DFT results

Task: estimate the r²SCAN+rVV10 result for MoCd8As15 [P1].
Answer: shear modulus of elasticity 17 GPa and Young's modulus of elasticity 44 GPa